Relaxed structures from a DFT study of the reaction HCOOH* → HCOO* + H* on Mo(321) precovered with 7.2 Cl per nm²

They can include metastable forms and reference structures, such as a clean host or a free molecule. Learned potentials proposed many of the starting structures, and made any amorphous part.

A slab (Cl8Mo66), relaxed in rev-vdW-DF2 with the first 30 atoms held:
74
Lattice="9.9571 0 0 -1.9914 11.1768 0 0 0 25" pbc="T T F"
Mo 0 0 6
Mo 7.966 1.863 6
Mo 5.974 3.726 6
Mo 3.983 5.588 6
Mo 1.991 7.451 6
Mo 0 9.314 6
Mo 2.987 0.532 6.841
Mo 0.996 2.395 6.841
Mo 8.961 4.258 6.841
Mo 6.97 6.121 6.841
Mo 4.978 7.983 6.841
Mo 2.987 9.846 6.841
Mo 5.974 1.065 7.683
Mo 3.983 2.927 7.683
Mo 1.991 4.79 7.683
Mo 0 6.653 7.683
Mo 7.966 8.516 7.683
Mo 5.974 10.379 7.683
Mo 8.961 1.597 8.525
Mo 6.97 3.46 8.525
Mo 4.978 5.322 8.525
Mo 2.987 7.185 8.525
Mo 0.996 9.048 8.525
Mo -0.996 10.911 8.525
Mo 3.983 0.266 9.366
Mo 1.991 2.129 9.366
Mo 0 3.992 9.366
Mo 7.966 5.854 9.366
Mo 5.974 7.717 9.366
Mo 3.983 9.58 9.366
Mo 6.984 0.812 10.233
Mo 5 2.663 10.21
Mo 3.004 4.537 10.213
Mo 1.019 6.397 10.203
Mo -0.985 8.258 10.232
Mo 6.994 10.113 10.207
Mo 0.038 1.299 11.066
Mo 7.998 3.177 11.074
Mo 6.021 5.03 11.062
Mo 4.023 6.908 11.072
Mo 2.039 8.76 11.063
Mo 0.037 10.623 11.079
Mo 1.013 3.731 11.797
Mo 4.994 0.023 11.872
Mo 2.997 1.857 11.899
Mo -0.978 5.577 11.905
Mo 6.987 7.468 11.87
Mo 4.994 9.316 11.896
Mo 7.981 0.451 12.708
Mo 3.975 4.184 12.704
Mo 0.007 7.903 12.716
Mo 5.946 2.33 12.826
Mo 1.998 6.056 12.781
Mo 7.953 9.758 12.831
Mo 0.987 1.217 13.495
Mo 8.97 2.896 13.489
Mo 6.952 4.943 13.505
Mo 4.992 6.617 13.468
Mo 2.988 8.665 13.511
Mo 1.002 10.351 13.471
Mo 0.057 5.198 14.25
Mo 1.955 3.464 14.309
Mo 5.992 9.025 14.345
Mo 3.962 1.577 14.37
Mo 7.918 7.125 14.404
Mo 3.894 10.873 14.359
Cl 7.045 3.102 15.136
Cl 3.078 6.816 15.124
Cl -0.907 10.546 15.118
Cl 5.722 10.827 16.004
Cl -0.441 6.413 16.233
Cl 3.252 3.166 16.268
Cl 4.571 0.23 16.358
Cl 6.618 7.771 16.377
